Calculated properties

initially bare InP(110), after adsorbing 1.4 I per nm², 1.47 nm² cell | r2SCAN+rVV10 (remark: from a provisional projection) | mean I-P ICOHP (added I bonded to 1 P): -4.53 eV | mean I-P bond order ICOBI (added I bonded to 1 P): 0.93
AlH2(hfac) adsorbed on Al/Cu-terminated θ-CuAl2(101), hfac: hexafluoroacetylacetonate | RPBE//rev-vdW-DF2 (remark: the same calculation in rev-vdW-DF2 missed its lab check) | adsorption energy (negative if bound): -0.30 eV | formation energy (against Al(s), H2O(g), CH4(g), HF(g) and H2(g)): 10.20 eV
a-InGaZnO$_{4}$ (low density, 5.24 g/cc), O atom (bonded to 2 Ga and 1 Zn; 2.44 Å from the defect) at an O vacancy with one H 2.5 Å away (charge -1; as H on metal; the missing O was bonded to 2 In and 2 Zn; the metals nearest to the vacant site are In at 1.7 Å, Zn at 1.8 Å, In at 2.1 Å, Zn at 2.3 Å and Ga at 3.4 Å) | HSE06 on r2SCAN geometries (remark: such values missed their lab check; a learned potential made the glass; it may ionize in a larger cell; metals trap two of the electrons, and in HSE06 such forms are almost never as stable as charge +1) | quadrupole coupling C_Q of ¹⁷O: 6.19 MHz
ligand substitution in aqueous medium ([Pt(OH)$_{4}$(H$_{2}$O)$_{2}$] + C$_{2}$H$_{5}$NO$_{2}$ ⇄ [Pt(C$_{2}$H$_{4}$NO$_{2}$)(OH)$_{3}$(H$_{2}$O)] + 2 H$_{2}$O), ligand, in any protonation state: glycinate | PBE0-D3(BJ)/SMD//B3LYP-D4 with no outer waters (remark: not checked against measurements, and ωB97M-V/SMD's mean absolute error on binding constants is 9.3 log units) | log10 of the equilibrium constant at 25 °C: 17.5
alpha-Al$_{2}$O$_{3}$, $\mathrm{C_{O}}$-$\mathrm{C_{Al}}$ pair, charge 0, spin 1/2, about C1 symmetry, nucleus: Al with 5 O at 1.84 to 2.00 Å and 1 C at 2.06 Å, 2.06 Å from the atom with the most spin | DFT-HSE06 (remark: the isotropic part lacks core polarization) | isotropic ²⁷Al hyperfine coupling a: 58.0 MHz | axial ²⁷Al hyperfine coupling b (A∥ = a + 2b): 8.78 MHz
reaction Ta((CH3)3CN)(N(CH3)2)* → Ta(N(CH3)2)* + (CH3)3CN* on Al-terminated Al3Ta(110) precovered with 17.2 Al per nm², 1.4 nm² surface supercell | r2SCAN+rVV10//rev-vdW-DF2 (remark: the same calculation in rev-vdW-DF2 missed its lab check on clean surfaces' barriers; the surface itself rearranges; the barrier may be too high, as the path starts above the reactants' lowest state; the saddle has no imaginary mode on a rigid slab; a lower path, on which other bonds change too, may exist) | activation barrier from the adsorbed reactant: 1.03 eV
Si-Si bond oxidation of Si(OH)$_{3}$-Si(GeH$_{3}$)$_{3}$ (SiGe cluster model) by peracetic acid in aqueous solution, 3 additional explicit water molecules, 1 M etchant, stepwise oxidation | ωB97M-V/SMD//B3LYP-D4 (remark: this method missed its lab check; in ωB97M-V/SMD it lies below a neighboring minimum, so is no barrier from that side) | Gibbs energy of the second transition state relative to the separated reactants (H transfer, 25 °C): 52.9 kJ/mol
the aqueous conversion of [Cu(C5H7O2)2]⁻ (distorted trigonal planar, singlet, ligand bound by 1 C and 2 carbonyl O) to [Cu(C5H7O2)2(H2O)]⁻ (seesaw, singlet, ligand bound by 3 carbonyl O), balanced by liquid water; ligand, in any protonation state: acetylacetonate | ωB97M-V/SMD//B3LYP-D4 with no outer waters (remark: not checked against measurements) | standard Gibbs energy change at 25 °C: 30.3 kJ/mol
the reaction AlCpI2* → AlI2* + (Cp)* on Al/Rh-terminated RhAl(110) | harmonic transition-state theory on RPBE//rev-vdW-DF2 (remark: a pose with a barely broken bond is lower; the barrier may be far too high, as the path may not begin at the reactant's lowest pose; only an estimate, as no saddle converged) | log10 of the backward rate constant in s⁻¹ (300 °C, per site at unit coverages): 5.4
a free-standing (0001) film of 6 cation layers cut from wurtzite (P63mc) GaN, 2×2 cell, with 2 × (OH⁻ added on the positive face and H⁺ added on the negative face) per 35 Å² cell | PBEsol on r2SCAN+rVV10 geometries (remark: not checked against measurements; unsure, as the film's gap is nearly or fully closed in r2SCAN+rVV10; sensitive to the arrangement of H) | vacuum level at the polarization's positive face minus that at its negative face: -2.67 eV
monoclinic Ga$_{2}$O$_{3}$, $\mathrm{Ti_{Ga}}$-$\mathrm{Ca_{Ga}}$ pair, charge +1, spin 1/2, on the Ga site with 6 O at a mean 2.00 Å and the Ga site with 6 O at a mean 2.00 Å, about C1 symmetry, nucleus: Ga with 4 O at 1.80 to 1.91 Å, 1.91 Å from the atom with the most spin | PBEsol on HSE06 geometries | quadrupole coupling eQVzz/h of ⁶⁹Ga: 28.3 MHz | net spin on the atom (in its Voronoi cell): -0.003 electrons
Si$_{28}$B$_{6}$P$_{4}$O$_{75}$ model of BPSG with three B and two P for every 14 Si, reaction B-O + H2S → B-SH + H-O of one molecule with one B-O bond, for cleavage of one typical 1.36 Å bond between the B under attack (bound to 3 O) and the departing O (bound to 1 B and 1 Si, bond angle 137°) | r2SCAN on r2SCAN+rVV10 geometries (remark: barely checked against measurements; the glass is a bond-switching model; probably about 0.2 eV too low, to judge by coupled cluster on molecules; the attacked bond doesn't fully break) | transition-state energy (relative to the free gas and the empty glass): 2.17 eV | activation barrier (from the molecule's lowest state beside the bond): 1.77 eV